First-principles data

Within HSE06 hybrid DFT, Ga7PSb6 (I-4m2) (remark: doubtful: it includes the strain energy of another functional's geometry) is found to have a heat of formation of -0.26 eV/atom.
FeGa (Pm-3m) was studied in DFT (PBEsol), where its heat of formation equals -0.09 eV/atom.
Within SCAN, SnInTi4C2 (P-6m2) is found to have an average DOS within approximately ±0.2 eV of the Fermi level of 0.349 states/eV per atom.
Within HSE06 hybrid DFT, Pt2TiLaGe2 (P-3m1) is found to have a bulk modulus of 133 GPa.
Within DFT (PBEsol), Zr4Sn3HfC2 (Fmmm) is found to have a heat of formation of 0.04 eV/atom.
Within TM, AgPdN2 (R-3m) is found to have a heat of formation of 1.01 eV/atom.
RhAsTe (Pmn21) was studied in HSE06 hybrid DFT (remark: doubtful: it includes the strain energy of another functional's geometry), where its heat of formation equals -0.70 eV/atom.
Within DFT (PBEsol), Hf2Ge2SeS (P4mm) is found to have a G_Hill of 83.00 GPa, a VRH Young's modulus of 205.4 GPa, a C11 of 225.4 GPa, a C12 of 86.81 GPa, a C13 of 79.84 GPa and a C33 of 230.5 GPa.
Au2In (Cmcm) was studied in DFT-LDA, where its heat of formation equals -0.11 eV/atom.
GaAgGeS4 (I-4) was studied in AM05, where its heat of formation equals -0.40 eV/atom.
SnInLaCa (F-43m) was studied in DFT (PBEsol) (remark: without LO-TO splitting), where its maximum zone-center phonon frequency (no LO-TO splitting) equals 161 cm^-1.
Within CHGNet 0.3.0 (machine-learned potential), delta′-NbN (+0.75% strain applied along the [1-100] axis) (remark: without LO-TO splitting) is found to have a maximum zone-center phonon frequency (no LO-TO splitting) of 421 cm^-1.
Cu6ZnAl (P-6m2) was studied in DFT (PBEsol), where its softest optical mode frequency at q = 0 (negative if unstable) equals 112.8 cm^-1, its ab-plane electron-phonon resistivity at room temperature equals 4.414 μΩ cm, its phonon-limited resistivity along the c axis at room temperature equals 3.067 μΩ cm, its e-ph coupling constant equals 0.216 and its 300 K electron mean free path equals 22.92 nm.
Within HSE03+SOC, NiIrGeSi (Pmn21) is found to have a calculated energy gap of 0.00 eV.
Zn3CdSe2Te2 (Cm) was studied in AM05 (remark: doubtful: it includes the strain energy of another functional's geometry), where its heat of formation equals -0.50 eV/atom.
Within HSE06 hybrid DFT, GeCu2O4 (Fddd) ((110)-plane biaxial strain: +2%) is found to have a net magnetization of 0.00 μB per atom.
CaK2I3Br (Cm) was studied in DFT (PBEsol), where its polycrystalline longitudinal elastic wave velocity vl equals 2.597 km/s, its polycrystalline shear wave velocity equals 1.435 km/s and its Debye temperature from elastic constants equals 142.1 K.
NiB (P63/mmc) was studied in HSE12s, where its average DOS within approximately ±0.2 eV of the Fermi level equals 0.286 states/eV per atom and its average vF equals 7.117 10⁵ m/s.
Within PBEsol+DMFT, Pt2Nb (Immm) is found to have a max. long-lived d moment (PM state) of 0.062 μ_B, a largest instantaneous d-shell magnetic moment of 1.721 μ_B and a quasiparticle mass enhancement factor m*/mb of 1.059.
Within MVS, SnGe3Se2STe (Pm) is found to have a CBM effective mass of 0.69 m_0.
GaAlAsSb (Pmm2) was studied in HSE06 hybrid DFT, where its calculated smallest direct gap equals 0.992 eV.
Cd4HgSTe4 (R3m) was studied in r2SCAN meta-GGA, where its atomic volume equals 33.2 Å3/atom.
AlB2-type ScB2 (P6/mmm) ((0001)-plane biaxial strain: +1.6%) was studied in PET-OMat-S (machine-learned potential), where its softest optical mode frequency at q = 0 (negative if unstable) equals 397.9 cm^-1.
Within DFT (PBEsol), InZn2AgSe4 (I-42m) ((001)-plane biaxial strain: -3%) is found to have an atomic volume of 24.1 Å3/atom.